compound & symmetry & system & method & remark & top zone-centre optical mode [1/cm] \\
\hline
monoclinic YSbO$_{4}$ & #14 & - & PBEsol & without LO-TO splitting & 724 \\
orthorhombic Zr$_{4}$N$_{3}$O & #65 & - & HSE06 & without LO-TO splitting & 636 \\
Co2Sn3Pb & Fmm2 & at 6 GPa & PET-OMat-S (machine-learned potential) & without LO-TO splitting & 230 \\
trigonal Cd$_{4}$Hg$_{2}$SeTe$_{5}$ & #156 & - & Stillinger-Weber (force field) & without LO-TO splitting & 218 \\